Task: estimate the r2SCAN+SOC result for a neutral Ca-on-Sr antisite (CaSr) in SrCaAuSi3 (space group No. 69) (pure-element reservoirs, 24-atom supercell).
Answer: formation enthalpy 0.0 eV

Task: estimate the hybrid DFT (HSE06) result for a (001)-oriented surface of Ti2Nb (space group No. 139) (4.4 Å slab) (remark: doubtful: it includes the strain energy of another functional's geometry).
Answer: surface energy per unit area 1.7 J/m2

Q: What does hybrid DFT (HSE06) give for substitutional Hg on the In site (HgIn) in AuAg2In (space group No. 123) (1 of 8 replaced)?
A: The substitution energy E_sub is 0.3 eV.

Q: What does TM give for RuFeIr3 (space group No. 12)?
A: The electronic density of states near the Fermi level (within about 0.2 eV) is 0.953 states/eV per atom, the spin polarization around the Fermi energy is 6.72 % and the largest local magnetic moment (spin contribution) is 2.402 Bohr magnetons.

Q: What does DFT (r2SCAN) give for the (110) surface of LaZnAl (space group C2/m) (7.9 Å film)?
A: The mean distance to the closest neighbouring atom is 2.714 Å, the slab thickness between the outermost nuclei is 6.453 Å and the minimum nearest-neighbour distance is 2.490 Å.

Q: What does hybrid DFT (HSE06) give for a (101)-oriented surface of Au2Sn (space group No. 139) (17.0 Å slab)?
A: The computed energy gap is 0.0 eV.

Task: estimate the DD-RSH-CAM result for Sb substituting for Si (site 4 of 4) in SiO2 (space group C2) (25% Sb) (remark: doubtful).
Answer: computed maximum gap around the Fermi energy 5.258 eV
Experiment gives undoped SiO2 (quartz, P3121) a band gap of 9.0 eV (approximate).

Q: What does hybrid DFT (HSE06) give for a (11-20)-oriented surface of SrCaAg2As2 (space group No. 164) (8.9 Å slab)?
A: The CBM depth below vacuum is 3.2 eV.

Task: estimate the DFT (PBEsol) result for PdPt4Te (space group Cm).
Answer: E_form 0.0 eV atom⁻¹

Task: estimate the DFT (r2SCAN) result for substitutional Ti on the Nb site (TiNb) in niobium gallium carbide MAX phase (space group No. 194) (1 of 16 replaced).
Answer: electronic density of states near the Fermi level (within about 0.4 eV) 0.384 states/eV per atom

Q: What does PBEsol+DMFT give for a (010)-oriented surface of Ti3C (space group No. 71) (12.5 Å slab)?
A: The max. long-lived d moment (PM state) is 0.171 Bohr magnetons, the maximum instantaneous local moment of a d shell is 1.645 Bohr magnetons and the quasiparticle mass renormalization is 1.186.

Task: estimate the BEEF-vdW result for Ni6SnTeSe (space group No. 107).
Answer: electronic density of states near the Fermi level (within about 0.2 eV) 0.660 states/eV per atom